DFT results

Calculations on Sr substituting for Rb in RbBaBr3 in Pmmn (1 in 6) with HSE06 yield a substitution energy of 0.71 eV.

With r2SCAN+D3(BJ)-ATM+SOC, we obtain for the point defect Li_Pd (12-fold site) in Pd₅InGe in P4/mmm, #123 (1 in 20) a substitution energy of -0.44 eV.

Calculations on Ga substituting for Ge (6-fold site) in CuMn2Ge2 in P2/c (1 in 12) with MACE-MPA-0 (machine-learned potential) yield a substitution energy of 0.04 eV.

Calculations on the point defect F_N in Ti₂AlN in P6₃/mmc, #194 (1 in 8) with LDA (remark: doubtful: it includes the strain energy of another functional's geometry) yield a substitution energy of 1.65 eV.